Simulation summary

M-phase (P21/c) Hf0.5Zr0.5O2 (-111) film with 6 layers of metal ions and vacuum on both sides, Hf and Zr in alternate planes, with 2 H2O taken up on each face, doped with 2 La for Hf and 1 O vacancy per 44 Å² cell, dopants in the outermost cation layer at the face with the higher vacuum level before doping by one-shot HSE06 on r2SCAN+rVV10 orbitals and geometries (remark: not checked against measurements; includes a lasting rearrangement of the host) -> energy to incorporate lanthanum from hexagonal La2O3 while expelling monoclinic HfO2 -0.215 eV per La
vacuum-separated HfO2 (010) slab containing 6 cation planes and constructed from the non-centrosymmetric orthorhombic structure (space group Pca2_1), polar axis c, 2×1 cell, bare, doped with 2 La for Hf and 1 O vacancy per 53 Å² cell, dopants in the outermost cation layer at the face with the higher vacuum level before doping by r2SCAN on r2SCAN+rVV10 geometries (remark: not checked against measurements; includes a lasting rearrangement of the host) -> energy to incorporate lanthanum from hexagonal La2O3 while expelling monoclinic HfO2 -0.753 eV per La, Δ(ΔE_vac) on doping (higher minus lower vacuum-level face of the undoped film) -2.38 eV